Computed values

Crystal  Case  Method  Remark  Result
O vacancy with 2 F added, near the interface between amorphous SiO₂ and the amorphous InGaZnO₄ beneath it (model 2)  depth in a-InGaZnO₄ = 3.2 Å, relative to interface 1  DFT-r2SCAN  one site in one model; a nearby site is lower; a lower state of another sort isn't counted; a lower structure may be missing; includes a wider rearrangement of the stack; not checked against measurements  −ΔE for the capture of 2 free F atoms, EF at the VBM of a-InGaZnO₄ 7.40 eV; binding energy against dissociation into 2 free F atoms (positive = bound), at EF = EV + Eg/2 of amorphous InGaZnO₄ 8.91 eV
near-interfacial V_O defect containing 2 added F atoms, a-HfO₂ on a-InGaZn₄O₇  depth in a-HfO₂ = 1.0 Å, relative to interface 1  HISS  one site in one model; not checked against measurements  EB (positive = exothermic binding) from 2 atomic F, same charge 0 on both sides of the reaction 11.46 eV